Simulation summary

When an O atom (bonded to 1 In and 2 Zn at 1.86 to 2.10 Å) in a-InZnO (In:Zn = 2:1) (quenched structure 2, no defects) is calculated with r2SCAN (remark: such values missed their lab check; a learned potential made the glass), the ¹⁷O QCC (C_Q) is 4.50 MHz and the quadrupole asymmetry parameter η is 0.30. We ran r2SCAN on Al,Ge-codoped polar orthorhombic (Pca2_1) ZrO2 with Al on 12.5% and Ge on 6.25% of the cation sites and compensating vacancies on 3.12% of the O sites (fully relaxed, single Zr26Al4Ge2O62 SQS) (remark: the polar phase is strongly distorted) and found that its mean static dielectric constant at fixed strain is 26.1, its clamped static relative permittivity along a (long axis) is 19.6, its κ along b (static, fixed strain) is 28.0 and its ε33^S (static, polar axis c) is 30.8.